| formula | case | theory | remark | initial-state contribution to the substrate-referenced silicon 2p3/2 binding-energy shift [eV] |
|---|---|---|---|---|
| bare C54-phase TiSi2(001) | Si atom (bonded to N and 3 C; one of 2 alike) of intact adsorbed SiMe3(NHSiMe3), adsorbed at an areal density of 0.64/nm² | r²SCAN ΔSCF on r²SCAN+rVV10 geometries | its lab check passed, but had no case like this; the thin slab distorts; the surface is metastable, as it has a lower form; a bond of the surface opens | 0.63 |